{"compound": "non-crystalline InGaZnO4 formed by cooling at 3 kelvin per picosecond", "system": "O atom (bonded to 2 Ga and 1 Zn; 3.16 Å from the defect) at interstitial H (charge +1; as a hydroxyl; nearest metals Ga at 2.3 Å, Ga at 2.6 Å, In at 2.8 Å, In at 3.1 Å and In at 3.1 Å)", "method": "r²SCAN", "remark": "such values missed their lab check; a learned potential made the glass", "nuclear quadrupole coupling constant C_Q of ¹⁷O [MHz]": 4.37, "asymmetry parameter η of the electric field gradient tensor": 0.35}